At the harmonic transition-state theory on RPBE//rev-vdW-DF2 level, the elementary step CHCCCH* + * → CHCCC* + H* on Ru(10-15) shows a base-10 logarithm of the forward reaction rate constant in s⁻¹ at 200 °C of 5.7, a base-10 logarithm of the forward reaction rate constant in s⁻¹ at 300 °C of 7.1, a base-10 logarithm of the forward reaction rate constant in s⁻¹ at 400 °C of 8.1, a log10 k_b (s⁻¹ per site, unit coverages) at 300 °C of 5.9 and a base-10 logarithm of the reactive sticking coefficient at 300 °C of 0.0.

At the harmonic transition-state theory on r2SCAN+rVV10//rev-vdW-DF2 level, the elementary step HF* → F* + H* on C/Mo(110) (C precoverage 11.6 nm⁻²) (1.12 nm² surface supercell) (remark: the same calculation in rev-vdW-DF2 missed its lab check on clean surfaces' barriers; the surface itself rearranges; the layer rearranges into a lower form than its reference; an adsorbed state may be short-lived; the layer has a lower arrangement that the search missed; counts from the reactant's rearranged layer; the search may have missed a lower arrangement of the layer; may include a further rebuilding of the surface) shows a base-10 logarithm of the forward reaction rate constant in s⁻¹ at 200 °C of 8.8, a base-10 logarithm of the forward reaction rate constant in s⁻¹ at 300 °C of 9.5 and a base-10 logarithm of the forward reaction rate constant in s⁻¹ at 400 °C of 10.0.